PET-OMAD-S (machine-learned potential) run on Ti3Pd4 (R-3), neutral Pd vacancy (V(Pd)) (14-fold site), 28-atom cell, Ti-rich finished: E_form = 0.8 eV
AM05 run on RuIr3 (P4/mmm), neutral Ru vacancy (V(Ru)), 32-atom cell, Ir-rich (remark: doubtful: it includes the strain energy of another functional's geometry) finished: E_form = 2.8 eV
HSE06 hybrid DFT run on Au7Ag2 (P-31m), neutral Ar interstitial, 27-atom cell, Au-rich (remark: doubtful: it includes the strain energy of another functional's geometry) finished: E_form = 8.8 eV
DFT (PBEsol) run on Hf8Al2C3N3 (P-3m1), neutral antisite N on the C sublattice (N(C)) (site 1 of 2), 48-atom cell, from the pure elements finished: E_form = -2.1 eV